Simulation summary

crystal & symmetry & case & theory & remark & result \\
\hline
NiGaGe & F-43m & (111) surface & RPBE & - & E$_{ads}$(H) from RPBE -0.08 eV; *OH adsorption energy ΔE from RPBE -0.05 eV; H adsorption energy minus OH adsorption energy (RPBE) -0.03 eV \\
lanthanum nickel germanide (LaNiGe$_{2}$) & #63 & (131) facet & RPBE & - & E$_{ads}$(H) from RPBE -0.04 eV; *CO adsorption energy ΔE from RPBE -1.38 eV; H adsorption energy minus CO adsorption energy (RPBE) 1.34 eV \\
CaPd4Ge2 & P42/mnm & (211) surface & RPBE & - & E$_{ads}$(H) from RPBE -0.26 eV; E$_{ads}$(O) from RPBE -0.14 eV; RPBE adsorption energy difference E$_{ads}$(H) − E$_{ads}$(O) -0.11 eV \\
titanium aluminum silicide (TiAlSi) & #63 & (010) facet & RPBE & - & E$_{ads}$(H) from RPBE 0.18 eV; *OH adsorption energy ΔE from RPBE -0.378 eV; H adsorption energy minus OH adsorption energy (RPBE) 0.55 eV \\
HfTaGe & I4/mmm & (110) surface, slab: large & RPBE & - & E$_{ads}$(H) from RPBE -0.91 eV; E$_{ads}$(N) from RPBE -2.32 eV; RPBE adsorption energy difference E$_{ads}$(H) − E$_{ads}$(N) 1.406 eV \\
alpha-tantalum hemicarbide & #164 & (0001) facet, slab: large & RPBE & - & E$_{ads}$(H) from RPBE -1.113 eV \\
Zr4CN3 & R-3m & (01-18) surface, slab: large & RPBE & - & E$_{ads}$(H) from RPBE -0.03 eV; E$_{ads}$(N) from RPBE -0.11 eV; RPBE adsorption energy difference E$_{ads}$(H) − E$_{ads}$(N) 0.08 eV \\
Ba1 O1 Se1 Zn1 & #186 & (10$\bar{1}$0) facet & RPBE & - & E$_{ads}$(H) from RPBE 0.56 eV \\
zinc beryllium telluride (Zn$_{3}$BeTe$_{4}$) & #215 & (100) facet & RPBE & relaxed again to a volume 8% larger than its try's & E$_{ads}$(H) from RPBE 1.16 eV \\
Hf5Zn3 & P4/mmm & (001) surface & RPBE & - & E$_{ads}$(H) from RPBE -0.63 eV \\
palladium tin selenide (PdSnSe$_{2}$) & #31 & (101) facet & RPBE & relaxed again to a volume 8% larger than its try's & E$_{ads}$(H) from RPBE 0.34 eV \\
Ti2IrGa3 & P63/mmc & (0001) surface, slab: large & RPBE & - & E$_{ads}$(H) from RPBE -0.44 eV; *OH adsorption energy ΔE from RPBE -1.33 eV; H adsorption energy minus OH adsorption energy (RPBE) 0.89 eV \\
Zr5Sb3S & P63/mcm & (11-22) surface & RPBE & - & E$_{ads}$(H) from RPBE -0.80 eV; E$_{ads}$(Cl) from RPBE -2.17 eV; RPBE adsorption energy difference E$_{ads}$(H) − E$_{ads}$(Cl) 1.38 eV \\
calcium cobalt chloride (Ca$_{2}$Co$_{2}$Cl) & #194 & (0001) facet & RPBE & - & E$_{ads}$(H) from RPBE -0.27 eV; E$_{ads}$(S) from RPBE -1.385 eV; RPBE adsorption energy difference E$_{ads}$(H) − E$_{ads}$(S) 1.12 eV \\
titanium silicide (Ti$_{2}$Si) & #140 & - & RPBE & - & E$_{ads}$(H) from RPBE -0.952 eV \\
tantalum ruthenium boride (TaRuB) & #51 & (311) facet & RPBE & - & E$_{ads}$(H) from RPBE -0.81 eV; E$_{ads}$(N) from RPBE -1.56 eV; RPBE adsorption energy difference E$_{ads}$(H) − E$_{ads}$(N) 0.751 eV \\
potassium platinum arsenide (KPtAs) & #198 & (110) facet & RPBE & - & E$_{ads}$(H) from RPBE -0.13 eV; *CO adsorption energy ΔE from RPBE -1.10 eV; H adsorption energy minus CO adsorption energy (RPBE) 0.97 eV \\
GdVO4 & I41/amd & (100) surface & RPBE & - & E$_{ads}$(H) from RPBE 0.50 eV \\
hafnium nickel silicide (HfNi$_{2}$Si$_{3}$) & #139 & (001) facet, slab: large & RPBE & - & E$_{ads}$(H) from RPBE -0.456 eV \\
intermetallic Sr$_{2}$NiRh$_{3}$ & #166 & (0001) facet & RPBE & - & E$_{ads}$(H) from RPBE -0.66 eV; *OH adsorption energy ΔE from RPBE -1.24 eV; H adsorption energy minus OH adsorption energy (RPBE) 0.58 eV \\
tantalum germanide (TaGe) & #62 & (210) facet, slab: large & RPBE & - & E$_{ads}$(H) from RPBE -0.126 eV \\
intermetallic TiNbIr$_{2}$ & #123 & (102) facet & RPBE & - & E$_{ads}$(H) from RPBE -0.598 eV \\
zirconium copper silicide (ZrCuSi$_{2}$) & #129 & (111) facet & RPBE & - & E$_{ads}$(H) from RPBE -0.46 eV; E$_{ads}$(N) from RPBE -0.23 eV; RPBE adsorption energy difference E$_{ads}$(H) − E$_{ads}$(N) -0.227 eV \\
palladium selenide (Pd$_{13}$Se$_{2}$) & #2 & (001) facet & RPBE & - & E$_{ads}$(H) from RPBE -0.35 eV; E$_{ads}$(S) from RPBE -1.13 eV; RPBE adsorption energy difference E$_{ads}$(H) − E$_{ads}$(S) 0.77 eV \\